Simulation summary

Q: What does PBEsol on r²SCAN geometries give for antimony in place of an titanium atom in amorphous Ti47N33O20 (mean over sites) (remark: not checked against measurements; a learned potential made the glass; some hops differ from the host atom's; only 1 site gave a value; sites were chosen for an easy hop of the host's atom)?
A: The Ea(vacancy hop) − Ea(Ti self-hop), from barrier difference minus vacancy binding is -1.72 eV.